First-principles data

Q: What does DFT (r2SCAN) give for Ga2GeTe (I-42d, tetragonal)?
A: The highest principal lattice thermal conductivity (LTC) at 300 K from an r2SCAN phonon BTE calculation is 10.12 W/(m K) and the relative increase in r²SCAN κ_lat at T = 300 K on removing phonon-isotope scattering is 2.9 %.

Q: What does a photodiode's simulation (drift-diffusion, with HSE06's gap and AMSET on r2SCAN's bands) give for Li8CeO6 (R-3, rhombohedral)?
A: The photodiode cut-off frequency is 0.00 GHz, the bandwidth-efficiency product (BEP) is 0.00 GHz, the saturation current density J_sat is 0.71 A/cm² and the QE (λ = 248 nm) is 89 %.

Q: What does DFT (r2SCAN) give for the (20-23) face of Nb5N6 (P6_3/mcm, hexagonal)?
A: The surface formation energy is 2.20 J/m^2.

Q: What does r2SCAN, of the electrons alone, at long wavelengths give for β-NaFeO2-type MgSnN2?
A: The linear birefringence is 0.076 and the refractive index (RI) is 2.347.

Task: estimate the DFT (r2SCAN) result for Sc3Zn11 (Immm, orthorhombic).
Answer: bulk modulus K 92 GPa

Task: estimate the hybrid DFT (HSE06) result for ScInS3 (Cmc2_1, orthorhombic).
Answer: computed direct gap Eg^dir 2.78 eV

Task: estimate the harmonic phonons (r2SCAN+U, with PBEsol+U's Born charges) result for Mg3MnO4 (Cmmm, orthorhombic).
Answer: r2SCAN+U frequency of the lowest zone-center optical mode (imaginary reported as negative) 188 cm^-1, r2SCAN+U maximum zone-center phonon frequency without the nonanalytic correction 584 cm^-1, wavenumber of the softest cell-doubling mode from r²SCAN+U (negative when imaginary) 136 cm^-1, lowest phonon frequency ω_min in r2SCAN+U (negative if imaginary, otherwise set to 0) 0 cm^-1, maximum phonon frequency ω_max calculated with r²SCAN+U 662 cm^-1 and ⟨ωph⟩ (r2SCAN+U) 362 cm^-1

Task: estimate the r2SCAN+U result for Mn2TaSe6 (C2/m, monoclinic) (remark: the magnetic order is undecided).
Answer: largest site-resolved magnetic moment 3.92 μ_B, saturation magnetisation μ_0M_s 0.39 T, absolute DOS spin polarization at EF 96 % and energy of the lowest non-ferromagnetic order relative to the ferromagnetic state 4 meV per magnetic atom

Q: What does DFT (r2SCAN) give for Mg2Hg2OF6 (Fd-3m, cubic)?
A: The bulk modulus K is 110 GPa.

Q: What does DFT (r2SCAN) give for antiperovskite La3InO (Pm-3m, cubic)?
A: The E_form is -1.60 eV/atom.

Task: estimate the phonons at Γ and the response to a field (r2SCAN+rVV10) result for ordered CdSe0.5S0.5 (R3m, rhombohedral).
Answer: zero-frequency dielectric constant ε(0) given to AMSET 9.5 and effective polar optical phonon energy 31 meV

Q: What does PBEsol+DMFT at 600 K with no U on the anions give for K6Co2O5 (P4_2/mnm, tetragonal)?
A: The photon energy at which an insulator's DMFT absorption coefficient reaches 5 μm⁻¹ is 2.6 eV, the α_DMFT(λ = 633 nm) is 2.8 per μm, the reflectance at a wavelength of 633 nm from dynamical mean-field theory is 10 %, the paramagnetic band gap in the DMFT optical calculation is 0.5 eV and the DMFT solar absorptance of an insulating film 200 nm thick is 38 %.